At the MACE-MPA-0 (machine-learned potential) level, a V_{N}^0 center (site 1 of 3) in Ti7CN6 [C2/m, no. 12] (42-atom host supercell, chemical potentials taken from the elemental phases) shows a formation energy of 2.8 eV.
At the r2SCAN level, a Sc_{In}^0 center in ScPd2In2 [P-3m1, no. 164] (30-atom host supercell, chemical potentials taken from the elemental phases) shows a formation energy of -0.2 eV.
According to HSE06, a neutral N vacancy in Ta5MoN6 [P-6] (36-atom cell, from the pure elements) (remark: doubtful: it includes the strain energy of another functional's geometry) has a formation energy of 2.4 eV.
According to PBEsol, a neutral H interstitial in Ba2MgBiO6 [Fm-3m] (30-atom cell, from the pure elements) has a formation energy of -2.0 eV.
At the SOGGA11 level, an O_{i}^0 center in Y3Pt12Sn [P4/mmm, no. 123] (32-atom host supercell, chemical potentials taken from the elemental phases) (remark: doubtful: it includes the strain energy of another functional's geometry) shows a formation energy of 1.3 eV.
According to r2SCAN, a V_{Ga}^0 center (site 3 of 3) in Hf4PtGa3 [Pmm2, no. 25] (32-atom host supercell, chemical potentials taken from the elemental phases) has a formation energy of 2.9 eV.
According to r²SCAN+D4, a V_{Cu}^0 center (next to 10 Au and 2 Cu) in Au5Cu3 [Cmmm, no. 65] (32-atom supercell, Au-rich conditions) has a formation energy of 0.4 eV.
According to HSE06, a Bi_{i}^0 center in TaBi6O12 [R-3, no. 148] (38-atom host supercell, chemical potentials taken from the elemental phases) (remark: doubtful: it includes the strain energy of another functional's geometry) has a formation energy of 0.8 eV.
According to PET-OMAD-S (machine-learned potential), a neutral Al vacancy (12-fold site) in ZrCu4Al8 [Immm] (26-atom cell, from the pure elements) has a formation energy of 0.2 eV.
At the PBEsol level, a Vac_{Ge}^0 center (next to 2 Ge and 8 Mo) in VMo4Ge3 [C2/c, no. 15] (32-atom host supercell, chemical potentials taken from the elemental phases) shows a formation energy of 1.1 eV.
At the HSE06 level, a neutral Hf-on-Ru antisite in Hf2RuGe2 [P4/mbm] (30-atom cell, from the pure elements) (remark: doubtful: it includes the strain energy of another functional's geometry) shows a formation energy of 2.5 eV.
At the PBEsol level, a Sr_{i}^0 center in Sr4YSe5 [I4/m, no. 87] (30-atom host supercell, chemical potentials taken from the elemental phases) shows a formation energy of 4.4 eV.
At the r²SCAN+rVV10 level, a neutral As-on-Ga antisite (next to 1 N) in Ga3B5N4As4 [Cm] (32-atom cell, from the pure elements) (remark: doubtful) shows a formation energy of 1.0 eV.
According to LDA, a Hg_{Rh}^0 center in RhHg2 [P4/mmm, no. 123] (24-atom supercell, Rh-rich conditions) (remark: doubtful: it includes the strain energy of another functional's geometry) has a formation energy of 0.4 eV.
At the HSE06 level, a neutral Al vacancy (site 1 of 2) in InAlO3 [R3] (40-atom cell, from the pure elements) (remark: doubtful: it includes the strain energy of another functional's geometry) shows a formation energy of 13.4 eV.
At the r2SCAN level, a V_{Ga}^0 center (site 2 of 3) in Sc2RhGa8 [Cmmm, no. 65] (33-atom host supercell, chemical potentials taken from the elemental phases) shows a formation energy of 1.1 eV.